formula; space group; case; functional; remark; result
orthorhombic BiAg; Pmma; -; mBEEF; -; "R(589 nm) 69.06 %; optical extinction coefficient at a wavelength of 589 nm 4.148; n(193 nm) 0.785; optical extinction coefficient at a wavelength of 193 nm 1.965"
Zr4In2AlGa; Cmmm; 1 + 1 superlattice; DFT (r2SCAN); doubtful: differences from other cells or methods may come from unequal k-meshes, smearings or other settings; "R(589 nm) 47.17 %; n(589 nm) 3.123; optical extinction coefficient at a wavelength of 589 nm 2.578; n(193 nm) 1.629; optical extinction coefficient at a wavelength of 193 nm 2.550"